Computed values

## Sr$_2$Ca$_6$IrPd (Fm$\bar{3}$m), Sr$_\text{Ca}^{×}$, 40 atoms per supercell
r2SCAN results
avg. 1NN radial relaxation around the defect (+ outward, − inward): 0.080 Å
largest displacement of a host atom: 0.102 Å

## Bi$_{12}$S$_{23}$I (Cm)
r²SCAN+D3(BJ) results
cell parameter a: 16.00 Å
cell parameter along the b axis: 12.12 Å
lattice parameter c: 11.48 Å

## AuTlSb (Pna2$_1$), V$_\text{Tl}^{×}$ (site 2 of 2), 24-site supercell, all Δμ = 0 relative to the elemental phases
N12 results
remark: doubtful: it includes the strain energy of another functional's geometry
E$_f$: 0.52 eV

## ZrMnP (010) (Pnma), 5.4 Å thick film
HSE12 results
remark: doubtful: it includes the strain energy of another functional's geometry
γ$_{surf}$: 1.70 J/m2

## NaPbIrH$_6$ (F$\bar{4}$3m), Sb$_\text{Pb}$, 1 out of 4
r²SCAN+rVV10 results
total spin moment m$_s$ of the cell: 1 μ_B
highest spin magnetic moment among all atomic sites: 0.192 μ_B

## ZrCu7Al5 (Cm), Zn substituting for Al (next to 5 Al, 8 Cu and 1 Zr), 1 in 10
PBEsol results
substitutional energy: 0.49 eV

## LiScIrSb (F-43m), Na substituting for Li, 25% Na
TM results
calculated largest E$_g$ near the Fermi energy: 0.916 eV
calculated energy of the lowest unoccupied state relative to the highest occupied state: 0.916 eV

## chalcopyrite silver indium telluride, As$_\text{Te}$, 1 out of 16
r2SCAN results
average distance from the impurity site to the 4 nearest atoms: 2.579 Å
per-atom volume change ΔV/V$_0$: -1.705 %